First-principles data

Within r2SCAN+rVV10, HgZnBeTe3 (space group C222_1) is found to have a ΔH_f of -0.4 eV per atom. ScPdSn (space group P-62c) was studied in r²SCAN, where its ΔH_f equals -0.9 eV per atom. Within r²SCAN, Ba3SrSn2RuO10 (space group Cmmm) is found to have a ΔH_f of -2.4 eV per atom. Within r²SCAN, K2NiSb2 (space group Cmcm) is found to have a ΔH_f of -0.4 eV per atom. ordered AcSe0.5S0.5 (space group R-3m) was studied in r²SCAN, where its ΔH_f equals -2.2 eV per atom. Be27PoS26 (space group R3m) was studied in r²SCAN, where its ΔH_f equals -1.1 eV per atom. Within r2SCAN+U, V2Si4O13 (space group C2) is found to have a ΔH_f of -2.8 eV per atom. Gd4HfN5 (space group R-3m) was studied in r²SCAN, where its ΔH_f equals -1.8 eV per atom. Ti12Ga5C6Te (space group P-6m2) was studied in PBEsol, where its ΔH_f equals -0.8 eV per atom. CaPt (space group P4/mmm) was studied in r²SCAN, where its ΔH_f equals -0.9 eV per atom. Within r²SCAN, MgPd2Al (space group Fm-3m) is found to have a ΔH_f of -0.8 eV per atom. Within PBEsol, MnB2 (space group P6/mmm) is found to have a ΔH_f of -0.3 eV per atom. Experiment gives MnB2 (P6/mmm) a formation enthalpy of -94.14 kJ/mol (298 K). Within r²SCAN, Sr6Sn2O (space group P2_1/c) is found to have a ΔH_f of -1.1 eV per atom. Within r²SCAN, LiCaYMoO6 (space group Pc) is found to have a ΔH_f of -2.9 eV per atom. Within r²SCAN, Sc9ThN10 (space group Cmmm) is found to have a ΔH_f of -2.1 eV per atom. Within PBEsol, beta-K2SO4 is found to have a ΔH_f of -2.0 eV per atom. In the lab, it shows a formation enthalpy of -1430 kJ/mol (298 K). Nb3MnSb2 (space group P2_1/m) was studied in r²SCAN, where its ΔH_f equals -0.2 eV per atom. Within r²SCAN, Au3AsS3 (space group R3c) is found to have a ΔH_f of -0.1 eV per atom. Within r2SCAN+rVV10, ordered Sn0.1Ge0.9 (space group P2_1) is found to have a ΔH_f of 0.0 eV per atom. KNa11Rh6F36 (space group P321) was studied in r²SCAN, where its ΔH_f equals -2.4 eV per atom. Within r²SCAN, TaMnAl6 (space group P4/mmm) is found to have a ΔH_f of -0.3 eV per atom. Within r²SCAN, Rb9Ti2O9 (space group P-1) is found to have a ΔH_f of -2.1 eV per atom. LiHgCdInS4 (space group P-1) was studied in HSE06+D3, where its ΔH_f equals -0.7 eV per atom. Zn19Hf11Zr8TaN40 (space group Cm) was studied in r²SCAN, where its ΔH_f equals -1.1 eV per atom.